Task: estimate the r2SCAN result for Re hopping between interstitial positions in IrSi (iridium monosilicide) (space group #62) (lattice constants ordered as b < a < c).
Answer: net atomic charge of Re from Bader analysis, lowest-energy state -0.68 e, magnetic moment of Re in the lowest-energy state 0 Bohr magnetons, relaxation volume Ω_rel of the lowest-energy state 22.5 Å3, shortest Re-Si distance in the lowest-energy state 2.31 Å and shortest Re-Ir distance in the lowest-energy state 2.51 Å

Q: What does r2SCAN give for Re_Mo substitutional defect in amorphous MoN (arithmetic mean over sites) (remark: a learned potential made the glass)?
A: The Re Bader charge is 1.10 e, the Bader volume of Re is 13.5 Å3, the magnetic moment of Re is 0 Bohr magnetons and the minimum interatomic distance to Re is 2.02 Å.

Task: estimate the r2SCAN result for Re migration by the vacancy mechanism in PtAl2 (space group Fm-3m) (on Al's site, paired with a vacancy of Al) (remark: a structure wasn't relaxed in its final electronic state).
Answer: net atomic charge of Re from Bader analysis, lowest-energy state -1.90 e, magnetic moment of Re in the lowest-energy state 0 Bohr magnetons, relaxation volume Ω_rel of the lowest-energy state -7.9 Å3, shortest Re-Al distance in the lowest-energy state 2.59 Å and shortest Re-Pt distance in the lowest-energy state 2.91 Å

Task: estimate the r2SCAN result for one extra Re atom in WN (tungsten mononitride) (space group #221) (on a W site, having kicked out the W atom).
Answer: net Bader charge of rhenium 0.90 e, local magnetic moment on Re 0 Bohr magnetons, relaxation volume 8.0 Å3 and nearest Re–N separation 2.05 Å